Simulation summary

We ran HSE06 on a vanadium-on-germanium substitution in rutile GeO₂ (charge 0, spin 1/2, about D2h symmetry, nucleus: O with 3 Ge at 1.88 to 1.91 Å, 3.34 Å from the atom with the most spin, mean of 4 alike) and found that its ¹⁷O hyperfine coupling (Axx + Ayy + Azz)/3 is -0.52 MHz, its ¹⁷O dipolar hyperfine coupling T (A∥ = a_iso + 2T) is -0.27 MHz, its electric quadrupole interaction constant eQV_zz/h of O-17 is 8.02 MHz, its EFG asymmetry (Vxx − Vyy)/Vzz is 0.07 and its spin density integrated over the atom's Voronoi cell is 0.001 electrons. We ran PBEsol ΔSCF on r²SCAN+rVV10 geometries on a C atom (bonded to 3 H and Zn) of intact adsorbed ZnMe2 on hydroxylated monoclinic HfO2(-111), with 2.3 terminal OH and 2.3 bridging OH per nm² (coverage 0.76 per nm²) (remark: not checked against measurements) and found that its core-level C 1s binding-energy shift (relative to C bonded to 3 H and Zn in gaseous ZnMe2) is -1.17 eV. When a Ga atom (bonded to 4 O; 2.48 Å from the defect) at interstitial H (charge -1; as a hydroxyl; nearest metals Ga at 2.4 Å, Ga at 2.5 Å, Ga at 2.8 Å, In at 2.9 Å and In at 3.2 Å) in amorphous In-Ga oxide (In:Ga = 1:2) is calculated with LAK on r²SCAN geometries (remark: such values missed their lab check; a learned potential made the glass; metals trap two of the electrons, and in HSE06 such forms are almost never as stable as charge +1; includes a lasting rearrangement of the glass; the sign means little, as η is near 1), the ⁷¹Ga C_Q is -14.7 MHz. We ran rev-vdW-DF2 on the band of the B-O stretch of O bonded to B and Hf (mixed with the B-O stretch of OH bonded to B and Hf; B-O stretch of O bonded to B and Si; one mode per cell) at the reacting site after the step B-O-H* + HfCl4 → B-O-HfCl3* + HCl (earlier: BCl3 binds at O-H and loses Cl as HCl, then H2O replaces the grafted group's Cl with OH, releasing HCl (twice)) on (101)-oriented alpha-cristobalite SiO₂ with 4.9 Q3 Si-OH surface sites per nm² (1.6 nm² per periodic cell) (remark: such values missed their lab check in r2SCAN+rVV10; the product may have lower forms) and found that its harmonic frequency is 1222 cm-1. When the etch step (*N)2(*NH)Si(SH) + HF(g) + H2O(g) → (*N)2SiF(SH) + *NH2 + H2O(g) (HF breaking the Si-N back bond (to *NH), with H2O as the proton's relay) on (0001) face of beta-Si₃N₄ carrying 6.0 NH₂ and 6.0 NH groups per square nanometer (A_cell = 1.50 nm²) is calculated with transition-state theory on r²SCAN+rVV10 (remark: this method missed its lab check on barriers; a higher saddle may lie on the way; a proton is already shared or passed in the adsorbed state; the path runs on past a lower adduct; the products lie above the transition state), the log10 of the rate constant in s⁻¹ for reaction from the adsorbed state at 25 °C is -24.6, the log10 of the rate constant in s⁻¹ for reaction from the adsorbed state at 250 °C is -8.6 and the log10 of the rate constant in s⁻¹ for reaction from the adsorbed state at 600 °C is -0.2. When a SrTiO₃–SrHfO₃ perovskite superlattice with (110) orientation (repeat unit of 1 then 3 cation layers, unstressed, symmetry P21, pseudocubic cell with b ≥ a) is calculated with LDA (remark: the same calculation in r2SCAN+rVV10 missed its lab check; the cell is polar, so this may be a frozen ferroelectric's response; omits the quantum motion that keeps real SrTiO3 non-polar), the wavenumber of the soft transverse optical phonon polarised along a is 195 cm-1, the soft TO mode frequency for E ∥ b is 182 cm-1, the c-axis soft-mode frequency is 166 cm-1, the relative weight of the soft mode in the phonon part of the permittivity (E ∥ a) is 0.24, the b-axis soft-mode contribution normalized to the b-axis ionic dielectric constant is 0.13 and the fraction of the c-axis ionic permittivity due to the soft mode is 0.27. We ran PBEsol on the band of the antisymmetric C-H stretch of CH3 bonded to O (mixed with the symmetric C-H stretch of CH3 bonded to C; 2 modes per cell) at the reacting site after the step Si-H* + Hf(MeCp)2Me(OMe) → Si-Hf(MeCp)2(OMe)* + CH4 on H/Si(100)-(2×1) at 1 ML coverage (one H on each dimerized Si) (1.2 nm² per periodic cell) (remark: not checked against measurements; the product may have lower forms; rough, from few k-points) and found that its per-cell infrared absorption intensity summed over x and y in the surface plane is 46 km/mol. When Si-Si bond cleavage in SiF₃-SiH₂SiH₃ (a cluster model of silicon) by HF in aqueous solution (1 M etchant, 3 more waters treated explicitly, associative channel) is calculated with B3LYP-D4/C-PCM (remark: this method missed its lab check; B3LYP-D4 and ωB97M-V disagree, so the saddle may be misplaced), the ΔG(lower → upper point) at T = 25 °C using the barrier-determining pair from ωB97M-V is 125.0 kJ mol⁻¹. When an O atom (bonded to 2 In and 3 Zn; to 2 In and 2 Zn without the defect; 2.80 Å from the defect) at an O vacancy holding two H (charge 0; as two H on metals; the missing O was bonded to 2 In and 2 Zn; nearest metals Zn at 2.0 Å, In at 2.1 Å, Zn at 2.5 Å, In at 2.7 Å and In at 3.4 Å) in amorphous In-Zn mixed oxide with a molar In-to-Zn ratio of 1:1 is calculated with r2SCAN (remark: such values missed their lab check; a learned potential made the glass; the structure isn't a minimum in HSE06), the ¹⁷O C_Q is 1.65 MHz and the electric-field-gradient (EFG) asymmetry η is 0.51. When monoclinic (P21/c) Hf0.5Zr0.5O2 with Sc on 6.25% of the cation sites and Cl on 3.12% of the anion sites (stress-free, one quasi-random Hf15Zr15Sc2O62Cl2 cell) is calculated with r2SCAN, the mean static dielectric constant at fixed strain is 19.6, the lowest principal static κ at fixed strain is 16.4, the intermediate principal value of the clamped static dielectric tensor is 20.6 and the largest principal static relative permittivity ε^S is 21.7. When Y_Mo in Mo₃Si in Pm3̄n (chemical-potential range limited by precipitation of the pure elements or by vacancies forming spontaneously, without other compounds as competing phases) is calculated with PBEsol on r²SCAN geometries (remark: not checked against measurements), the heat of solution of bulk yttrium at the Mo-rich limit is 1.59 eV and the heat of solution of bulk yttrium at the Si-rich limit is 1.10 eV. We ran B3LYP-D4/C-PCM with 12 explicit outer waters on aqueous [Ru(C6H5O7)(H2O)3]⁻ (octahedral, singlet, ligand bound by 1 alcohol OH and 2 carboxyl O, protonated at coordinated alcohol O; ligand, in any protonation state: citrate) (remark: a structure keeps a stray imaginary mode) and found that its average Ru–O bond distance for coordinated carboxy groups is 2.078 Å, its mean interatomic distance from Ru to the ligand's alcoholic OH is 2.092 Å, its mean Ru–O(water) bond distance is 2.169 Å, its number of H-bonds donated to outer-shell waters is 6 and its number of H-bonds accepted from outer-shell waters is 10. We ran r2SCAN on B on Si's site next to Si on Hf's site in HfSiO4 in I41/amd (charge -2, Cs symmetry, local vibrational mode: the highest of 3, in a phonon gap) and found that its proportion of the vibrational mode's kinetic energy localised on the boron of the defect is 0.36, its mode kinetic energy fraction on O at 1.46 Å from the defect B atom (higher value of 2 such neighbors) is 0.25, its fractional contribution to the mode's kinetic energy from the smaller contributor of 2 oxygen atoms 1.46 Å from the defect's boron is 0.22, its mode kinetic energy fraction on O at 1.55 Å from the defect B atom (higher value of 2 such neighbors) is 0.05, its fractional contribution to the mode's kinetic energy from the smaller contributor of 2 oxygen atoms 1.55 Å from the defect's boron is 0.05 and its tilt of the defect B atom's oscillation direction away from the c-axis is 3 °. We ran HSE06 on interstitial Co in MgZnSe2 in P-4m2 (an ordered alloy) and found that its minimum Co–Se interatomic distance in charge state +2 is 2.43 Å and its minimum Co–Se interatomic distance in charge state +1 is 2.33 Å. We ran r²SCAN+rVV10 on the ligand transfer F* + AlCl(CH3)2 → Cl* + AlF(CH3)2, which hands Cl to a top Zr atom (originally bonded to 5 F and 3 O; already with 1 Cl in place of as many F) on F-terminated m-ZrO₂(1̄11) (18.0 F nm⁻²) (1.33 nm² slab cell) (remark: the ligand ends on another atom; the starting surface has a lower form; the surface is metastable, as it has a lower form) and found that its ΔZPE of reaction (separated reactants → separated products) is -0.01 eV. We ran PBEsol on HSE06 geometries on the Mg_Si–Ti_Si pair in 4H-SiC (4H phase, net charge 0, total spin 1, both on silicon k sites, approximate point group C1) (remark: such values missed their lab check; the ground state is unsure; not corrected for spin contamination) and found that its electron spin dipole-dipole part of the fine-structure parameter D is 989 MHz and its magnitude of the spin-spin contribution to the fine-structure parameter E is 185 MHz.